Q: What does SG4 give for the Pt8Ta(0 0 1) surface [I4/mmm] (3.9 Å film)?
A: The workfunction is 5.51 eV.

Q: What does HSE06 give for the Nb3Ti3GeSi2(10-10) surface [P-62m] (11.8 Å film)?
A: The workfunction is 4.11 eV.

Task: estimate the r2SCAN result for the AgTi3(1 0 0) surface [P4/nmm] (7.2 Å film) (remark: doubtful: the cells may differ in a second way, such as a distortion that only some of them made, so their differences needn't come from the stated change).
Answer: workfunction 3.49 eV

Task: estimate the BLYP result for the (110) surface of Mg2Y3Ag [P4/mmm] (10.4 Å film).
Answer: workfunction 2.45 eV

Task: estimate the HSE06 result for the Ir2TiScLa(1 0 0) surface [I-4m2] (6.4 Å film).
Answer: workfunction 3.46 eV

Q: What does optB88-vdW give for a slab model of the (110) surface of CoIr2Ge4 (about 10 Å thick (on the ordered crystal's own axes))?
A: The workfunction is 4.85 eV.

Task: estimate the WC result for the WTi3(0 0 1) surface [Cmcm] (4.4 Å film).
Answer: workfunction 3.49 eV

Q: What does r2SCAN give for the (101) surface of Y4Ag [I4/mmm] (6.9 Å film)?
A: The workfunction is 2.85 eV.